Simulation summary

We ran HSEsol on monoclinic ordered Hf0.5Zr3Ti2.5FeSe2 (No. 8) and found that its DOS within ~0.4 eV of EF is 0.483 states/eV per atom.

When a (100) slab of orthorhombic FeNb5 (No. 65) (4.5 Å film) is calculated with r²SCAN, the total magnetic moment per atom is 0.03 μB per atom.

We ran TM on a neutral P vacancy (site 6 of 6) in In2AlP3 (Pm) (24-atom cell, from the pure elements) (remark: doubtful: it includes the strain energy of another functional's geometry) and found that its formation energy is 3.16 eV.

When Ge substituting for Al (site 4 of 4) in Sc3InAl4N8 (Cm) (1 in 8) is calculated with r²SCAN, the theoretical largest eigenvalue gap in the neighborhood of the Fermi level is 1.643 eV and the theoretical energy separation between the highest filled and lowest empty states is 0.000 eV.

When Bi substituting for Nb (site 1 of 3) in Nb6CN5 (P-6m2) (1 in 24) is calculated with HSE (remark: doubtful: it includes the strain energy of another functional's geometry), the substitution energy E_sub is 6.96 eV.

When monoclinic AgCu3S8Sb4 (No. 6) is calculated with DFT-LDA (remark: doubtful: it includes the strain energy of another functional's geometry), the alloy formation enthalpy from the Pnma parent compounds CuSbS2 and AgSbS2 is 3.359 meV per atom.

We ran HSE on a Bi substitutional on Sn in tetragonal As4CdGa2Sn (No. 121) (1 in 5) (remark: doubtful: the moment doesn't fit the electron count, so bands are partly filled on this k-mesh) and found that its theoretical energy separation between the highest filled and lowest empty states is 0.000 eV, its total magnetization of the cell is 0.750 μB and its highest spin moment of any atom is 0.091 μB.

We ran rVV10 on Sn2Pt3S2Se8 (P3m1) and found that its DOS within ~0.4 eV of EF is 0.219 states/eV per atom.

When a Mn substitutional on Si in wurtz-stannite Cu2HgS4Si (1 in 4) is calculated with HSE12s (remark: doubtful: the cells may be in different spin or electronic states, so their differences needn't come from the stated change), the theoretical largest eigenvalue gap in the neighborhood of the Fermi level is 1.099 eV, the theoretical energy separation between the highest filled and lowest empty states is 0.283 eV and the highest spin moment of any atom is 4.384 μB.

When the (010) surface of HfSiC2 (Pmc21) (6.2 Å film) is calculated with GW (G0W0@r²SCAN), the theoretical Eg is 1.56 eV.

When BaIn2Ga2 (I4/mmm) is calculated with OFR2 (remark: doubtful: it includes the strain energy of another functional's geometry), the formation energy is -0.48 eV/atom.

We ran HSE on a slab model of the (10-10) surface of GeNb3Si2Ti3 (about 12 Å thick (on the ordered crystal's own axes), with Sn for the outermost Si) and found that its theoretical Eg is 0.00 eV.